{"compound": "ferroelectric orthorhombic HfO₂", "system": "Mg substitutional on Hf complexed with a La substitutional on Hf, charge 0, spin 1/2, about C1 symmetry, nucleus: O with 2 Hf at 2.11 to 2.17 Å and 1 Mg at 2.46 Å, with the most spin", "method": "PBEsol on HSE06 geometries", "remark": "the electron may be partly the host's own", "¹⁷O hyperfine coupling (Axx + Ayy + Azz)/3 [MHz]": -23.4, "anisotropic ¹⁷O hyperfine coupling constant b (A∥ = a + 2b) [MHz]": -88.4, "quadrupolar coupling constant χ of oxygen-17 [MHz]": -9.34, "N↑ − N↓ in the atom's Voronoi cell [electrons]": 0.589}
{"compound": "nitrided SiO₂ layer on (11-20)-oriented 4H-SiC", "system": "O atom (bonded to 2 Si at 1.64 Å with an angle of 122°; 6.2 Å from the defect's centre; 3.8 Å into the amorphous SiO2 from the interface) at interstitial H (charge +1; 0.1 Å into the amorphous SiO2 from the interface) in a stack", "method": "r2SCAN ΔSCF on HSE06 geometries", "remark": "atoms' shifts narrowly missed their lab check; one small model of the interface", "O 1s BE shift (reference: mean peak position inside the amorphous SiO₂, defect absent) [eV]": 0.46}
{"compound": "H-covered InP(001)-2×2", "system": "neutral B atom on In's site, one H on each dimer, 1.39 nm² cell", "method": "rev-vdW-DF2//r2SCAN+rVV10", "remark": "r2SCAN+rVV10 missed its lab check", "segregation energy from the tenth atomic layer to the second atomic layer (negative if favourable) [eV]": -0.22, "segregation energy from the tenth atomic layer to the fourth atomic layer (negative if favourable) [eV]": -0.58, "segregation energy from the tenth atomic layer to the sixth atomic layer (negative if favourable) [eV]": -0.03, "segregation energy from the tenth atomic layer to the eighth atomic layer (negative if favourable) [eV]": -0.17}
{"compound": "AsH3 adsorbed on GaN(0001), with OH on three in four of the top Ga atoms and H2O on the rest", "system": "coverage 0.95 per nm², intact", "method": "r2SCAN+rVV10", "remark": "the slab has an unscreened polarization field; the surface is metastable, as it has a lower form", "total Bader charge summed over the adsorbate atoms, net of nuclear charge [e]": 0.02, "change in vacuum level on adsorption [eV]": -0.03}
{"compound": "(0001) face of alpha-quartz SiO₂ bearing 9.7 geminal silanols per square nanometer", "system": "etch step (*O)SiF3 + HCl(g) + NH3(g) → *OH + NH3(g) + SiClF3(g) (HCl breaking the last Si-O back bond, with NH3 as the proton's relay; once the site has reacted with 1 HF), 1.44 nm² cell", "method": "RPBE//r2SCAN+rVV10", "remark": "r2SCAN+rVV10 missed its lab check on barriers; a barrierless path may exist; a higher saddle may lie on the way; the saddle covers only a later part of the step", "TS energy relative to isolated reactants [eV]": 1.56}
{"compound": "w-AlN", "system": "N self-interstitial complexed with a B substitutional on Al, charge -1, Cs symmetry", "method": "r²SCAN", "shortest N–B bond length at the defect [angstrom]": 1.468, "total spin moment m_spin [μB]": 0}
{"compound": "Ge-I", "system": "substitutional Pd, net spin 1 μB at charge +1 and 0 μB at charge 0", "method": "DD-r2SCAN", "remark": "the spin is unsure; such values missed their lab check", "vertical photoluminescence energy for electron capture at charge +1 [eV]": 0.55, "Franck-Condon photoionization energy for hole release from charge +1 [eV]": 0.15}
{"compound": "chromium adatom on tantalum (100)", "method": "GGA-PBEsol", "remark": "the same calculation in r2SCAN+rVV10 missed its lab check on metal adatoms; functionals disagree on its spin", "adsorption energy referenced to the isolated gas-phase atom (negative if bound) [eV]": -4.082}